compound & functional & remark & result \\
\hline
one He guest atom on free-standing monolayer 1H-MoS$_2$ in which one S of the top face is swapped for O & HSE06-D3(BJ) on r2SCAN+rVV10 geometries & r2SCAN+rVV10 missed its lab check on the few such cases measured; partly strain, at r2SCAN+rVV10's lattice constant & energy at the top of the permeation barrier, measured from the gas-phase level 5.41 eV; E$_b$ for crossing the sheet from the upper-side physisorption well 5.44 eV \\
one H$_2$O molecule on a suspended 1H-MoS$_2$ monolayer with a nanopore of one ring, three Mo and three S columns missing & rev-vdW-DF2 on r2SCAN+rVV10 geometries & r2SCAN+rVV10 missed its lab check on the few such cases measured; the empty sheet may be in a higher spin state; one such state, which may not be the lowest & energy with respect to the free gas in the chemisorbed configuration -1.74 eV \\
single O$_2$ molecule + free-standing graphene with an O-substituted divacancy (4 rim atoms replaced by O) & rev-vdW-DF2 on r2SCAN+rVV10 geometries & r2SCAN+rVV10 missed its lab check on the few such cases measured; may not be converged; one such state, which may not be the lowest & energy with respect to the free gas in the chemisorbed configuration 0.20 eV \\